First-principles data

Compound; Space group; Case; lab value; Theory; Calculated band gap [eV]
monoclinic ordered BiSeI0.5Br0.5; Pm, #6; -; -; DD-PBE0; 1.89
monoclinic SnCdAg2STe3; Cm, #8; -; -; GW (G0W0@r²SCAN); 0.49
monoclinic ordered AgInTe0.5S1.5; C2, #5; -; -; HSE; 1.29
MgCu4P2; P42/mnm; -; -; HSE; 0.00
tetragonal RuCaSi2; P4/mmm, #123; -; -; HSE; 0.00
trigonal Mg2SeCl2; P-3m1, #164; -; -; RS-DDH; 4.76
trigonal SnSi5; P3m1, #156; +3% biaxial strain in the (0001) plane, other dimensions held; -; HSE; 0.82
tetragonal Al2ZnNiSr; I4mm, #107; on the lattice of SrPtZnAl2; -; HSE; 0.00
tetragonal NbAlPb2O6; P4/mmm, #123; -; -; r²SCAN+rVV10; 1.15
zinc-blende AlP; F-43m; -; band gap 2.45 eV (zincblende, 298 K, indirect); DD-r²SCANH; 2.52
tetragonal InNi6Ti; P4/mmm, #123; on the lattice of VNi6In; -; r²SCAN; 0.00
cubic Rb3SeO4H; P-43m, #215; on the lattice of Cs3SeO4H; -; revM06; 5.00
AgZrZn2; Amm2; on the lattice of MgZrZn2; -; HSEsol; 0.00
α-GeSe; -; -; band gap 1.16 eV (orthorhombic); sX-LDA; 1.12
orthorhombic PdRb2S2; Immm, #71; +0.5% uniaxial strain along [100]; -; PBE0+SOC; 2.96
V2AlC MAX phase; P63/mmc; -; band gap 0 eV (MAX phase, a metal, no gap); r²SCAN+D3(BJ)-ATM; 0.00